Q: What does r2SCAN+rVV10 give for In2(C2O4)(SeO3)2·4H2O (P-1)?
A: The elastic constant (C45) is 3.7 GPa, the elastic constant (C46) is 1.8 GPa and the elastic constant (C56) is -4.3 GPa.

Q: What does r2SCAN+rVV10 shifted to the HSE06 gap give for RbKMoSe4 (P2_1/m)?
A: The refractive index at 589 nm (at 37° from c) is 3.29, the refractive index at 589 nm (at 17° from a) is 3.51 and the refractive index at 589 nm (along b) is 3.86.

Q: What does r2SCAN give for NaSr4Sb3O12 (P21/c)?
A: The field gradient Vzz (Na) is 0.143 ×10²¹ V/m², the field gradient's asymmetry (Na) is 0.88, the quadrupole coupling size (Na) is 0.359 MHz and the highest NQR line (Na) is 0.201 MHz.

Q: What does r2SCAN+rVV10 give for La4PtTe2S (P2/m)?
A: The field gradient Vzz (S) is 0.67 ×10²¹ V/m², the field gradient's asymmetry (S) is 0.42, the quadrupole coupling size (S) is 1.12 MHz and the highest NQR line (S) is 0.578 MHz.